Compound; Space group; Case; Theory; Result
Cs2SrF4; Pbam; -; r²SCAN+rVV10; "shear elastic modulus 12 GPa; Young's modulus (Y) 31 GPa"
Ra3BaSrO(O2)4; P4/nmm; (001) surface; HSE06, with the vacuum from r²SCAN; IP (HSE06, most stable facet) 5.11 eV
NaLiIn2Te4; R-3m; -; r²SCAN+rVV10; "shear elastic modulus 23 GPa; Young's modulus (Y) 56 GPa"
LiCuO2; P-1; -; r²SCAN+U+rVV10; average volume per atom 9.9 A^3/atom